DFT results

When tetragonal V2O5 (space group P4/n, #85) is calculated with r2SCAN+rVV10, the orientation-averaged dn/dp is 31.73 10⁻³ per GPa, the max. stress optical coefficient (SOC) is 16.85 per TPa, the maximum acousto-optic figure of merit M2 for longitudinal waves is 56.8 10⁻¹⁵ s³/kg and the Brillouin figure (n⁷p²/ρv)_max is 1689.4 10⁻⁹ m² s/kg.

We ran DFT-r2SCAN on ScNi (space group Pm-3m) and found that its lowest principal value of ρe-ph at 300 K from the r2SCAN functional is 8.32 μΩ-cm, its resistivity anisotropy ρ_max/ρ_min (r2SCAN) is 1, its Ziman resistivity ρe-ph at T = 77 K (r²SCAN) is 1.43 μΩ-cm, its phonon-limited (1/ρ)(dρ/dT) at T = 300 K from r2SCAN is 0.36 % per K, its Drude scattering time τ at 300 K is 13.5 fs and its ħω_p (r²SCAN) is 6.60 eV.